1. barium yttrium oxide in Pnma, Y 3d5/2 level: DFT-HSE06 binding energy from the valence band top 152.96 eV
2. magnesium germanium diphosphide in I-42d, Ge 3d level, reference: germanium, in space group 227: DFT-r2SCAN binding energy from the valence band top 29.41 eV, binding energy shift 0.05 eV, initial state part of the shift -0.19 eV, screening part of the shift 0.24 eV